Calculated properties

## Al5PAs3Sb (Cm), (010) surface, 4.1 Å film
r2SCAN results
computed lowest direct band-gap energy E_dir: 2.271 eV